Calculated properties

Compound  Space group  Theory  Remark  Mixing energy relative to Ba₃ScTi₂O₉ and Ca₃ScTi₂O₉ in the P3̄m1 structure [meV per atom]
Ba2CaScTi2O9  P-3m1  HSE  doubtful: the cell and its end members may not have kept one structure  13.17